Task: estimate the r²SCAN result for BaGeSi (P21/m).
Answer: volume 30.1 Å³/atom

Task: estimate the Boltzmann equation in the hybrid HSE06 result for zircon-type tantalum orthoborate (temperature: 300).
Answer: mean lattice thermal conductivity at 300 K by the Boltzmann equation in HSE06 48.43 W/(m K), lattice thermal conductivity in its worst direction at 300 K by the Boltzmann equation in HSE06 44.77 W/(m K), ratio of the best direction's lattice thermal conductivity to the worst's at 300 K by the Boltzmann equation in HSE06 1.25, mean width of the phonons, as a share of their frequency, at 300 K by the Boltzmann equation in HSE06 0.62 % and share of the lattice thermal conductivity that is tunnelling between modes at 300 K by the Boltzmann equation in HSE06 0.94 %

Task: estimate the HSE result for InGe3Te (R-3m) (carriers: both).
Answer: least vertical distance from the electrons' band to the next, near its edge, in HSE06, up to 5 eV 0.33 eV, hole mass in HSE06, in the lightest direction 0.09 mₑ, hole mass in HSE06, in the heaviest direction 0.94 mₑ, assured density-of-states mass of the holes in HSE06 0.51 mₑ, complexity factor of the holes in HSE06 3.3 and assured complexity factor of the holes in HSE06 3.3

Q: What does GGA-PBEsol give for Be6Si5O12 (I-43m, cubic)?
A: The density is 2.82 g/cm³ and the energy above competing phases is 45 meV/atom.